| formula | space group | functional | result |
|---|---|---|---|
| yttrium iron aluminum sulfide (Y3FeAlS7) | P63, No. 173 | r2SCAN | in-plane (ab) hole effective mass 13 m0; hole mass parallel to the c-axis 1.8 m0 |
| CuIn3P2S2 | P-4m2, No. 115 | r2SCAN | in-plane (ab) hole effective mass 1.1 m0; hole mass parallel to the c-axis 1.5 m0 |
| SrYCuTe3 | Pnma | r²SCAN+rVV10 | hole effective mass along the b axis 0.34 m0; hole effective mass along the a axis 0.65 m0; hole mass parallel to the c-axis 1.2 m0 |
| nickel gold indium oxide (NiAu2InO6) | C2/c, No. 15 | r²SCAN+U | hole effective mass along the b axis 0.83 m0; hole effective mass m_h* at 10° from [100] 9.5 m0; effective mass of holes at 10° to the ab-plane normal 26 m0 |
| nickel platinum fluoride (NiPtF6) | R-3, No. 148 | r²SCAN+U | in-plane (ab) hole effective mass 4.9 m0; hole mass parallel to the c-axis 3.3 m0 |
| Sr2BiSbO6 | C2/m, No. 12 | r2SCAN | hole effective mass along the b axis 0.73 m0; hole band mass in a direction inclined at 3° to [001] 0.83 m0; hole effective mass at 3° from the a* axis 5.8 m0 |
| potassium magnesium tin germanide (K4Mg2SnGe) | Amm2, No. 38 | r2SCAN | hole effective mass along the b axis 0.69 m0; hole effective mass along the a axis 1.0 m0; hole mass parallel to the c-axis 4.0 m0 |
| CsGeClF2 | P21/m | r²SCAN+rVV10 | hole effective mass along the a axis 0.41 m0; hole effective mass along the b axis 4.3 m0 |
| ordered Mg0.2Cd0.8S | I-4, No. 82 | r²SCAN+rVV10 | in-plane (ab) hole effective mass 1.0 m0; hole mass parallel to the c-axis 1.0 m0 |
| francium lutetium selenide (FrLuSe2) | R-3m, No. 166 | r²SCAN+rVV10 | in-plane (ab) hole effective mass 0.52 m0; hole mass parallel to the c-axis 4.9 m0 |
| MgGa2SiAs4 | I-42m, No. 121 | r2SCAN | in-plane (ab) hole effective mass 0.48 m0; hole mass parallel to the c-axis 0.38 m0 |
| RaNi2(AsO4)2 | R-3, No. 148 | r²SCAN+U | in-plane (ab) hole effective mass 6.9 m0; hole mass parallel to the c-axis 7.1 m0 |
| C18H14Cl4CuN4O10 | P-1, No. 2 | r²SCAN+rVV10 | hole band mass in a direction inclined at 18° to [001] 3.3 m0; hole effective mass at 23° from the a* axis 11 m0; effective mass of holes at an angle of 23° to [11−1] 28 m0 |
| neodymium terbium bromide (NdTbBr5) | P21/m, No. 11 | r²SCAN+rVV10 | hole effective mass along the b axis 2.0 m0; hole mass parallel to the c-axis 33 m0 |
| H-type lanthanum disilicate | P-1, No. 2 | r2SCAN | effective hole mass along a direction 18 degrees from the crystallographic b axis 5.9 m0; hole effective mass m_h* at 31° from [100] 22 m0; effective mass of holes at 30° to the ab-plane normal 34 m0 |
| cesium indium oxide (Cs3InO3) | P21/c, No. 14 | r²SCAN+rVV10 | hole effective mass at 14° from the a* axis 12 m0; hole effective mass along the b axis 14 m0; hole band mass in a direction inclined at 14° to [001] 19 m0 |